Crystal, Symmetry, Theory, Result
HgLaI₅, C2/m, "a calculation of effective masses (r²SCAN on HSE06+D3's structure, without spin-orbit coupling)", "average hole effective mass 1.18 mₑ; electron effective mass for density of states calculations 1.08 mₑ; m*_e along the lightest axis 0.72 mₑ; heaviest principal electron mass 8.04 mₑ; energy of the next band above the CBM at the same k-point, relative to the CBM 0.59 eV; density of states effective mass of holes m_dh 3.56 mₑ"
Cd₂ZrSc, Pm-3m, r²SCAN, magnetic moment 0.13 Bohr magnetons per atom